DFT results

Task: estimate the HSE06@PBE result for tetragonal Sr2PbZrO6 in P4/mmm, #123.
Answer: theoretical bandgap energy 1.94 eV

Q: What does HSE06@PBE give for orthorhombic CdZnS2 in Ima2, #46?
A: The theoretical bandgap energy is 2.39 eV.

Task: estimate the DFT-r2SCAN result for vacancy-ordered double perovskite Rb2PdI6 (uniaxial [111] strain of +3%) (remark: doubtful: so small a gap may close between the k-points).
Answer: theoretical bandgap energy 0.09 eV

Q: What does DFT-PBEsol give for monoclinic ZrSiO4 in P2, #3?
A: The theoretical bandgap energy is 4.51 eV.
Measurements on ZrSiO4 (amorphous) find a band gap of 6.0 eV.

Task: estimate the PBE0@PBE result for tetragonal NaLaSn2O6 in P4/mmm, #123.
Answer: theoretical bandgap energy 4.02 eV

Q: What does HSE06@PBE give for monoclinic SnGeSi2O8 in P2/m, #10?
A: The theoretical bandgap energy is 4.39 eV.

Q: What does WC give for CoRu2O4 in Fd-3m (remark: doubtful)?
A: The theoretical bandgap energy is 0.00 eV.

Q: What does DFT-PBE give for orthorhombic PtCo2Al6 in Immm, #71 (at the lattice parameters of PtCo2Si6)?
A: The theoretical bandgap energy is 0.00 eV.